First-principles data

Q: What does Boltzmann equation in the hybrid HSE06 give for Ba₆Ni₅O₁₅ [R32] (temperature: 300)?
A: The mean width of the phonons, as a share of their frequency, at 300 K by the Boltzmann equation in HSE06 is 5.47 % and the share of the lattice thermal conductivity that is tunnelling between modes at 300 K by the Boltzmann equation in HSE06 is 23.10 %.

Q: What does Boltzmann equation in the hybrid HSE06 give for Tl₂PdAs₄Se₈ [P-1] (temperature: 300) (remark: relaxed again to a c axis 8% longer than its try's)?
A: The mean width of the phonons, as a share of their frequency, at 300 K by the Boltzmann equation in HSE06 is 9.18 %.

Task: estimate the Boltzmann equation in the hybrid HSE06 result for Ga₂Cr₃O₁₂ [R-3] (temperature: 300).
Answer: mean width of the phonons, as a share of their frequency, at 300 K by the Boltzmann equation in HSE06 9.71 %

Task: estimate the Boltzmann equation in the hybrid HSE06 result for CuCdPt2O6 [Cmmm] (temperature: 300).
Answer: mean width of the phonons, as a share of their frequency, at 300 K by the Boltzmann equation in HSE06 0.64 % and share of the lattice thermal conductivity that is tunnelling between modes at 300 K by the Boltzmann equation in HSE06 0.59 %